Simulation summary

[LDA] CoAg3Cu2 in P4mm, at 1.5 GPa: average DOS within approximately ±0.2 eV of the Fermi level = 0.812 states/eV per atom, spin polarization near EF = -62.92 %, largest atomic spin magnetic moment = 1.530 Bohr magnetons
[GFN1-xTB (tight binding)] hexagonal close-packed Ru, at 4 GPa: elastic stiffness constant C44 = 142.2 GPa; vs experiment: Ru (hcp, P63/mmc) at ambient pressure: C44 180.6 GPa (single crystal, 298 K, adiabatic)
[MACE-MPA-0+D3(BJ) (machine-learned potential)] In4Se3S in P3m1, +0.5% strain applied along the [1-100] axis: volume = 30 Å³ per atom
[LDA] AlGaN2 (aluminum gallium nitride) in P3m1: mass density = 4.842 g/cm³, mean distance to the closest neighbouring atom = 1.896 angstrom, cell parameter a = 3.124 angstrom, cell length c = 5.061 angstrom, average distance from the Al site to its 4 nearest neighbors = 1.891 angstrom